Calculated properties

crystal & case & theory & remark & result \\
\hline
low-cristobalite SiO$_{2}$(101) surface with 4.9 Cl per 100 Å² & etch step (*O)SiCl3 + HF(g) → *OH + SiCl3F(g) (HF breaking the last Si-O back bond; once the site has reacted with 2 HCl), A$_{cell}$ = 1.63 nm² & transition-state theory on r2SCAN+rVV10 & this method missed its lab check on barriers & log10(r/s⁻¹) for barrier crossing per vacant site from the gas at 1 Torr and 25 °C -6.4; log10(r/s⁻¹) for barrier crossing per vacant site from the gas at 1 Torr and 250 °C -2.7; log10(r/s⁻¹) for barrier crossing per vacant site from the gas at 1 Torr and 600 °C -0.7; log10 of the forward rate constant (s⁻¹) at 25 °C, starting from the adsorbed reactant -1.5; log10 of the forward rate constant (s⁻¹) at 250 °C, starting from the adsorbed reactant 4.5; log10 of the forward rate constant (s⁻¹) at 600 °C, starting from the adsorbed reactant 7.7 \\
H-terminated Si(110) (one H per surface Si atom) & etch step Br2(g) → Br (on a further Si) + Br (on the site's own Si), with the surface's Si-Si parted, and Si-H formed (the first reaction of Br2 near the Si-H end group's bond of (*Si)(*SiH)2SiH), A$_{cell}$ = 1.25 nm² & transition-state theory on RPBE//r2SCAN+rVV10 & r2SCAN+rVV10 missed its lab check on barriers; a lower path may exist; another bond may react more easily & log10(r/s⁻¹) for barrier crossing per vacant site from the gas at 1 Torr and 25 °C -11.8; log10(r/s⁻¹) for barrier crossing per vacant site from the gas at 1 Torr and 250 °C -5.5; log10(r/s⁻¹) for barrier crossing per vacant site from the gas at 1 Torr and 600 °C -1.9 \\